First-principles data

compound; space group; theory; mean electron effective mass [m_e]
GeSi5C6; P3m1; DFT-PBEsol; 0.43